Formula, Symmetry, Method, Remark, Result
rhombohedral Cs1 K1 Se1, R-3m, rMS-RPBEl, -, calculated band gap 2.5 eV
Cu2InGa, P4/mmm, HSE06, without LO-TO splitting, highest zone-center phonon 151 cm-1